DFT results

Task: estimate the MACE-MPA-0 (machine-learned potential) result for HfWN2 [P-6] (+0.8% biaxial strain in the (10-10) plane).
Answer: E(ε) − E(0) 0.587 meV/atom and avg. in-plane stress (+ = tension) 1.210 GPa

Q: What does r2SCAN meta-GGA give for Cd3Zn3Se5Te [P3m1] (+1.6% biaxial strain in the (0001) plane)?
A: The E(ε) − E(0) is 3.629 meV/atom and the avg. in-plane stress (+ = tension) is 1.469 GPa.